Within r2SCAN+rVV10, AlSiTe (R-3m) (+1.5% shear strain between [1-100] and [0001]) is found to have a mean distance to the nearest neighbour of 2.497 Å, a shortest distance from Te to its first shell of neighbours of 2.644 Å and a longest distance from Te to its first shell of neighbours of 2.646 Å. Within r2SCAN meta-GGA, Zn₈AgAu (P2/m) (on the lattice of Ni8AgAu) is found to have a mean distance to the nearest neighbour of 2.523 Å and a mean distance from the Zn site to its 12 nearest neighbours of 2.569 Å. MgYSn₂ (P4/mmm) (+0.75% shear strain between [001] and [110]) was studied in r2SCAN meta-GGA, where its mean distance to the nearest neighbour equals 3.218 Å, its shortest distance from Sn to its first shell of neighbours equals 3.218 Å and its longest distance from Sn to its first shell of neighbours equals 3.362 Å. Within r2SCAN meta-GGA, PdSi2 (Fm-3m) (on the lattice of PdAl2) is found to have a mean distance to the nearest neighbour of 2.555 Å and a mean distance from the Si site to its 4 nearest neighbours of 2.555 Å. Within r2SCAN meta-GGA, Nb₂Si (P6₃/mmc) (on the lattice of Hf2Si) is found to have a mean distance to the nearest neighbour of 2.760 Å and a mean distance from the Nb site to its first shell of neighbours of 2.990 Å. AlGa3Se6 (P1) (on the lattice of AlGa3S6) was studied in HSE06 hybrid DFT, where its mean distance to the nearest neighbour equals 2.338 Å and its mean distance from the Se site to its first shell of neighbours equals 2.379 Å. Within r2SCAN meta-GGA, SrCuP (P6₃/mmc) (on the lattice of BaCuP) is found to have a mean distance to the nearest neighbour of 2.726 Å and a mean distance from the Sr site to its 12 nearest neighbours of 3.339 Å. CsKBe₂Br₆ (Cm) (+1.5% biaxial strain in the (100) plane, other dimensions held) was studied in r2SCAN meta-GGA, where its mean distance to the nearest neighbour equals 2.438 Å, its shortest distance from Br to its first shell of neighbours equals 2.152 Å and its longest distance from Br to its first shell of neighbours equals 2.305 Å.